r2SCAN+U gives MgMn$_5$O$_8$ (space group I$\bar{4}$m2) (600 K) a lattice thermal conductivity of 6.7 W/(m K), an isotopically pure lattice thermal conductivity of 6.7 W/(m K), a lattice thermal conductivity in 100 nm grains of 4.9 W/(m K), a lattice thermal diffusivity of 1.9 mm²/s, an isochoric heat capacity of 3.45 MJ/(m³ K) and a heat capacity weighted anharmonic linewidth percent of frequency of 3.0.

r2SCAN meta-GGA predicts that NbAs (space group I4$_1$md) (600 K) (remark: metallic, and in good metals electrons carry most of the heat; the lattice part leaves out scattering by electrons, so may be too high) has a lattice thermal conductivity of 22 W/(m K), an isotopically pure lattice thermal conductivity of 22 W/(m K), a lattice thermal conductivity in 100 nm grains of 15 W/(m K), a lattice thermal diffusivity of 9.7 mm²/s, an isochoric heat capacity of 2.31 MJ/(m³ K) and a heat capacity weighted anharmonic linewidth percent of frequency of 0.44.